DFT results

Calculations on Ir4ZnAl3 (Pmmm) with r2SCAN yield an elastic constant (C44) of 116 GPa, an elastic constant (C55) of 141 GPa and an elastic constant (C66) of 142 GPa. Calculations on NbMnAs (No. 189) with r2SCAN yield an elastic constant (C11) of 240 GPa, an elastic constant (C12) of 94.2 GPa, an elastic constant (C13) of 110 GPa, an elastic constant (C33) of 242 GPa and an elastic constant (C44) of 100 GPa. Calculations on Co$_{3}$PdGa$_{4}$ (No. 47) with r2SCAN yield an elastic constant (C44) of 38.8 GPa, an elastic constant (C55) of 92.0 GPa and an elastic constant (C66) of 94.3 GPa. Calculations on Ba3Ga2Ge2 (Immm) with r2SCAN yield an elastic constant (C11) of 85.0 GPa, an elastic constant (C12) of 15.2 GPa, an elastic constant (C13) of 17.0 GPa, an elastic constant (C22) of 71.6 GPa, an elastic constant (C23) of 23.1 GPa and an elastic constant (C33) of 62.7 GPa. With r2SCAN, we obtain for Ag$_{2}$BeSiSe$_{4}$ (No. 82) an elastic constant (C11) of 88.0 GPa, an elastic constant (C12) of 53.3 GPa, an elastic constant (C13) of 52.2 GPa, an elastic constant (C33) of 70.1 GPa, an elastic constant (C44) of 19.7 GPa and an elastic constant (C66) of 30.8 GPa. With r2SCAN, we obtain for Ca$_{6}$PdO$_{8}$ (No. 225) an elastic constant (C11) of 226 GPa, an elastic constant (C12) of 57.3 GPa and an elastic constant (C44) of 61.3 GPa. Calculations on La$_{6}$RuIr$_{2}$Au (No. 146) with r2SCAN yield an elastic constant (C11) of 64.3 GPa, an elastic constant (C12) of 35.1 GPa, an elastic constant (C13) of 33.6 GPa, an elastic constant (C33) of 62.1 GPa, an elastic constant (C44) of 21.1 GPa and an elastic constant (C14) of -0.9 GPa. Calculations on half-Heusler MnPdSb (No. 216) with r2SCAN yield an elastic constant (C11) of 128 GPa, an elastic constant (C12) of 90.0 GPa and an elastic constant (C44) of 39.3 GPa. Calculations on AuRhSe$_{2}$ (No. 166) with r2SCAN yield an elastic constant (C11) of 121 GPa, an elastic constant (C12) of 52.3 GPa, an elastic constant (C13) of 76.5 GPa, an elastic constant (C33) of 276 GPa, an elastic constant (C44) of 12.8 GPa and an elastic constant (C14) of -0.7 GPa. Calculations on BaLaCuTiO$_{6}$ (No. 51) with r2SCAN yield an elastic constant (C44) of 106 GPa, an elastic constant (C55) of 99.6 GPa and an elastic constant (C66) of 113 GPa. Calculations on CdCN$_{3}$H$_{6}$I$_{3}$ (No. 9) with r2SCAN+rVV10 yield an elastic constant (C46) of -2.1 GPa. Calculations on BaB$_{4}$O$_{6}$F$_{2}$ (No. 9) with r2SCAN yield an elastic constant (C11) of 143 GPa, an elastic constant (C12) of 16.4 GPa, an elastic constant (C13) of 18.6 GPa, an elastic constant (C22) of 151 GPa, an elastic constant (C23) of 21.2 GPa and an elastic constant (C33) of 31.5 GPa.